V_Si near the SiO2/Si0.75Ge0.25(001) interface (Si0.75Ge0.25 pseudomorphic to Si), 3.3 Å into the Si0.75Ge0.25 from interface 2, at a site bonded to 1 Ge + 3 Si | TASK (remark: one site in one model; one charge is only metastable; the defect moves or rebonds away from this site; a nearby site is lower; a lower state of another sort isn't counted; not converged with the cell's size; the same calculation in HSE06 missed its lab check) | energy of the +2/+1 transition level relative to the valence-band edge of Si0.75Ge0.25: -0.11 eV | energy of the +2/0 transition level relative to the valence-band edge of Si0.75Ge0.25: -0.25 eV